{"formula": "a shorted capacitor of polar (Pca21) Hf0.5Zr0.5O2 (111) between Pt(111) electrodes", "case": "6 cation planes thick, ordered alloy, fcc Pt strained to fit the film, abrupt single-domain model, polarization counted from cubic fluorite, polarized from bottom to top, with one O vacancy just under cation plane 6 from the bottom (by its place in the cubic fluorite), on a site that is threefold in the bulk, one per 45 Å², neutral cell", "xc": "r²SCAN+rVV10", "remark": "not checked against measurements; an electrode reconstructed; the vacancy moved to another sort of site, and these values are for that one", "ΔE_vac (ref. O2, 0 K, uncorrected) [eV]": 2.88, "Bader electron transfer from the defect to the bottom electrode atoms": 0.01, "number of electrons accepted from the defect by the atoms of the top electrode itself, from Bader charge analysis": 0.92}
{"formula": "hydroxylated α-cristobalite SiO2(101) (single silanols, 4.9 OH/nm²)", "case": "band of the bend of OH bonded to Si (the lower in wavenumber of 2 such; one mode per cell) at the reacting site before the step O-Ru(EtCp)* + N2H4 → O-Ru(NHNH2)* + EtCpH (earlier: Ru(EtCp)(dmpd) binds at O-H and loses dmpd as Hdmpd; dmpd = 2,4-dimethylpentadienyl), cell covering 1.6 square nanometres", "xc": "r²SCAN+rVV10", "remark": "not checked against measurements", "IR intensity per cell with the field normal to the surface [km/mol]": 1.8}
{"formula": "the reaction SiH4* → SiH3* + H* on Si-terminated NiSi2(111) precovered with 13.0 Ni per nm²", "case": "1.15 nm² cell", "xc": "rev-vdW-DF2", "remark": "this method missed its lab check on clean surfaces' barriers; it binds differently on the clean surface", "ΔEa,app (covered − clean), with gas-phase reference states [eV]": -2.05}
{"formula": "bare wurtzite ZnO(10-10)", "case": "surface O atom (bonded to 4 Zn; 0.2 Å below the adsorbate-free surface's top heavy atom; one of 2 alike) beside reacted MoO2Cl2 (split into ClMoO2 (on O and Zn) and Cl (on Zn)), coverage 0.75 per nm²", "xc": "r²SCAN+rVV10", "remark": "other products may be lower", "shortest O–Zn bond [Å]": 1.93, "longest O–Zn bond length [Å]": 2.06}
{"formula": "amorphous In-Zn oxide (In:Zn = 2:1)", "case": "O atom (bonded to 4 In; 2.93 Å from the defect) at an O vacancy (charge 0; the missing O was bonded to 3 In and 1 Zn; nearest metals In at 1.7 Å, In at 2.2 Å, Zn at 2.3 Å, In at 2.7 Å and Zn at 3.4 Å)", "xc": "HSE06 on r²SCAN geometries", "remark": "such values missed their lab check; a learned potential made the glass; it may ionize in a larger cell", "¹⁷O C_Q [MHz]": 3.49}
{"formula": "Hf0.5Zr0.5O2 (monoclinic, P21/c) with an Se anion-site fraction of 6.25%", "case": "stress-free, Hf16Zr16O60Se4 SQS supercell, one configuration", "xc": "r²SCAN+rVV10", "density [g/cm³]": 8.125, "effective frequency of the polar phonons [cm-1]": 315}
{"formula": "first saddle point along the reaction coordinate for Si–O cleavage by HF2⁻ in water (SiO2 modeled as a Si(OH)2F-OSi(OH)3 cluster)", "case": "1 further explicit water, etchant at 1 mol/L, associative path; at this point: Si-F forms", "xc": "ωB97M-V/SMD//B3LYP-D4", "Wiberg bond order between the central Si and the leaving O": 0.71, "IAO charge on the central Si atom [e]": 1.97, "leaving-oxygen IAO charge [e]": -1.03, "Wiberg bond index of the forming Si–F bond": 0.20}
{"formula": "attack of HF2⁻(aq) that breaks the Ge–O bond of GeF3-OSi(OH)3 (a cluster representing germanium silicate)", "case": "3 additional explicit H₂O, etchant at 1 mol L⁻¹, associative reaction path", "xc": "ωB97M-V/SMD//B3LYP-D4", "remark": "this method missed its lab check; the change with temperature is unreliable", "Gibbs free energy of activation ΔG‡ at 80 °C for the greatest climb from the reactants or any previously reached minimum [kJ/mol]": 36.4, "base-10 logarithm of the per-bond Eyring rate in s⁻¹ at 80 °C and an etchant concentration of 1 mol L⁻¹": 7.5}